crystal; symmetry; case; experiment; functional; remark; result
HfSiCSn; R3m; -; -; PET-OMat-S (machine-learned potential); -; lowest Γ-point phonon frequency excluding acoustic modes (imaginary reported as negative) 54.43 1/cm
HfTaGaC; P-3m1; (11-20) plane strained biaxially by +1%; -; DFT-HSE06; -; average volume per atom 15.4 Å^3/atom
WRuIr2; Amm2; -; -; r²SCAN+SOC; -; density of states within about 0.2 eV of the Fermi energy 0.392 states/eV per atom
Sr6SeTe5; C2/m; -; -; TASK; -; calculated direct band gap 3.556 eV
Bi2Rh; C2/m; -; Bi2Rh (phase not stated): band gap 0 eV (a metal, no gap); PBEsol+DMFT; -; calculated E_gap 0.00 eV
magnesium aluminate spinel; -; -; -; AM05; -; calculated E_gap 5.41 eV
Sc3BiSbTe; C2/c; -; -; DFT-HSE06; -; calculated E_gap 0.00 eV
CsNaPdH2; I4mm; -0.75% biaxial strain in the (001) plane; -; DFT-PBEsol; without LO-TO splitting; highest-frequency Γ mode without LO–TO splitting 1767 1/cm
Sc2NiAl; P4/mmm; -; -; DFT-HSE06; -; B_0 92 GPa
MnC2N2SeS; Cm; -; -; optB86b-vdW; "not the ground state; doubtful: it includes the strain energy of another functional's geometry"; ΔH_f 0.11 eV/atom
Pb2O3; P21/c; at 4 GPa; -; DFT-HSE06; -; calculated E_gap 2.04 eV
Ga4NAs3; Amm2; -; -; r²SCAN+D3(BJ); -; density of states within about 0.2 eV of the Fermi energy 0.097 states/eV per atom